DFT results

When the Hf₃Zr₂C₂N₃ (110) surface (space group I4mm) (9.1 Å thick) is calculated with HSE, the DOS near EF (about ±0.2 eV) is 0.159 states/eV per atom. When the intermetallic Ag₇Cu₃ (101) surface (space group P4/mmm) (8.5 Å thick) is calculated with LDA, the DOS near EF (about ±0.2 eV) is 0.323 states/eV per atom.